Simulation summary

DFT (PBEsol) gives Al3 Cr1 Ge2 La3 (10-10) in P-62m (6.2 Å thick layer) a WF of 2.96 eV.
DFT (PBEsol) gives Al3 As2 P1 in C2/m a θD from the mean sound velocity of 406.5 K.
DFT (PBEsol) predicts that Ge1 Rh1 Zr4 (100) in I422 (9.8 Å thick layer) has a surface formation energy of 2.17 J m⁻².
GAM predicts that As1 La1 N1 Zn1 (11-20) in P63mc (10.0 Å thick layer) (remark: doubtful: it includes the strain energy of another functional's geometry) has a surface formation energy of 0.52 J m⁻².
HISS predicts that a neutral Ge interstitial in SrMgZn2Ge2 in P-3m1 (24-atom cell) has a D(E) averaged from about 0.4 eV below to about 0.4 eV above EF of 0.203 states/eV per atom.
HSE06+D3(BJ) gives substitutional cadmium on the gallium site (Cd_Ga) (site 6 of 8) in ordered GaTe0.125Se0.625S0.25 in P1 (site fraction 1/16) (remark: doubtful) a total spin moment ms of the cell of 0.500 μ_B and a maximum spin magnetic moment on a single atom of 0.060 μ_B.
HSE06 hybrid DFT predicts that the neutral rhodium self-interstitial (Rh_i) in Cs1 Rh1 Se2 in P-3m1 (calculated in a cell of 36 atoms) has a calculated width of the largest electronic gap close to EF of 0.937 eV, a calculated energy gap between occupied and unoccupied states of 0.937 eV, a total spin moment ms of the cell of 1 μ_B and a maximum spin magnetic moment on a single atom of 0.644 μ_B.
DFT (PBEsol) gives β-ZnMoO4 (110) (10.8 Å thick layer) an E_vac − E_VBM of 8.11 eV.
DFT (PBEsol) predicts that a neutral Pt-on-La antisite in La2NiPtO6 in C2/m (30-atom cell) (remark: not the ground state; doubtful: the moment doesn't fit the electron count, so bands are partly filled on this k-mesh) has a total spin moment ms of the cell of 5.544 μ_B and a maximum spin magnetic moment on a single atom of 1.372 μ_B.
r2SCAN meta-GGA gives C1 Mo2 Pt1 (10-10) in P-3m1 (10.0 Å thick layer) a surface formation energy of 2.07 J m⁻².
HSE06 hybrid DFT predicts that Al2 Nb1 O9 Sr3 in P-3m1 has a B0 of 176 GPa.
DFT (PBEsol) gives Ga1 Sb1 in I-4m2 a cell volume per atom of 22.8 Å^3/atom.
HSE06 hybrid DFT gives Co1 Ge3 Ti4 (101) in I4/mcm (8.8 Å thick layer) a D(E) averaged from about 0.2 eV below to about 0.2 eV above EF of 0.510 states/eV per atom.
r2SCAN+SOC gives substitutional zirconium on the scandium site (Zr_Sc) in Bi1 P1 Sc2 in R-3m (site fraction 1/14) an energy of substitution of 0.53 eV.
HSE06 hybrid DFT gives substitutional cadmium on the titanium site (Cd_Ti) in Cu3 O1 Ti3 in Fd-3m (site fraction 1/12) a D(E) averaged from about 0.4 eV below to about 0.4 eV above EF of 0.552 states/eV per atom.
DFT-LDA gives A15 Nb3Ge in Pm-3n a D(E) averaged from about 0.4 eV below to about 0.4 eV above EF of 1.117 states/eV per atom.
vdW-DF-C09 gives In1 Ti8 (001) in I4/mmm (7.8 Å thick layer) (remark: doubtful: it includes the strain energy of another functional's geometry) a surface formation energy of 2.15 J m⁻².
DFT (PBEsol) gives substitutional germanium on the indium site (Ge_In) (14-fold site) in Ca4 In3 Mg1 in R-3m (site fraction 1/12) a D(E) averaged from about 0.4 eV below to about 0.4 eV above EF of 0.479 states/eV per atom.
DFT (PBEsol) predicts that neutral copper on the arsenic site (Cu_As) (site 1 of 3) in As4 Ca2 Cu1 Pt3 in P-4m2 (30-atom supercell, referenced to the pure elements) has a formation energy of 0.73 eV.
DFT (PBEsol) gives substitutional ruthenium on the iridium site (Ru_Ir) in Ir2 Ta1 Ti5 in P-4m2 (site fraction 1/8) a D(E) averaged from about 0.4 eV below to about 0.4 eV above EF of 1.174 states/eV per atom.
r2SCAN meta-GGA predicts that Nb substituting for Ti in Ti3Se4 in P63/m (1 in 12) has an energy of substitution of 0.99 eV.
mBEEF predicts that a neutral cesium-site vacancy (V_Cs) in Cl4 Cs2 I2 Pd1 in I4/mmm (36-atom supercell, referenced to the pure elements) (remark: doubtful: it includes the strain energy of another functional's geometry) has a formation energy of 4.99 eV.
HSE06 hybrid DFT predicts that In substituting for Ca (site 2 of 2) in two-layer pseudowollastonite (CaSiO3) in C2/c (1 in 6) has a calculated width of the largest electronic gap close to EF of 2.840 eV, a calculated energy gap between occupied and unoccupied states of 1.439 eV and a total spin moment ms of the cell of 1 μ_B.
PBEsol+DMFT gives Cu substituting for Ni in Li2NiO6I in R3 (1 in 4) a max. long-lived d moment (PM state) of 1.644 μ_B and a largest instantaneous d-shell magnetic moment of 1.759 μ_B.
r2SCAN+D3(BJ)-ATM+SOC gives In1 Pd2 Th2 (100) in P4/mbm (7.8 Å thick layer) (remark: doubtful: it includes the strain energy of another functional's geometry) a surface formation energy of 1.73 J m⁻².
r2SCAN+rVV10 predicts that SnPtO4 in C2/m has a calculated minimum direct energy gap of 2.454 eV.
DFT-LDA predicts that Cd2 Hg1 S1 Se2 (11-20) in P3m1 (4.3 Å thick layer) has an E_vac − E_VBM of 5.73 eV.
r2SCAN meta-GGA predicts that a neutral arsenic-site vacancy (V_As) (next to 3 Ga and 1 In) in ordered In0.4Ga0.6As0.6Sb0.4 in Cm (30-atom supercell, referenced to the pure elements) (remark: doubtful) has a formation energy of 2.92 eV.
SevenNet-l3i5 (machine-learned potential) gives Sr2Pd4ZnSi3 in P-4m2 a c44 of 29.05 GPa and a ν (Hill average) of 0.384.
DFT (PBEsol) gives a neutral Cu vacancy in Hf2FeCu in Fm-3m (32-atom cell, from the pure elements) a formation energy of 0.80 eV.
r2SCAN meta-GGA predicts that a neutral oxygen-site vacancy (V_O) (3-fold site) in Ag1 N2 Na1 O4 in Fdd2 (32-atom supercell, referenced to the pure elements) has a formation energy of 2.38 eV.
r2SCAN meta-GGA predicts that substitutional silver on the calcium site (Ag_Ca) in C2 Ca1 Cd1 O6 in R-3 (site fraction 1/4) has an a-axis lattice constant of 4.969 Å, a lattice parameter c of 16.54 Å, a ⟨dNN⟩ (dopant site, 6-fold coordination) of 2.338 Å and a ΔV/V (per-atom volumes) of -0.685 %.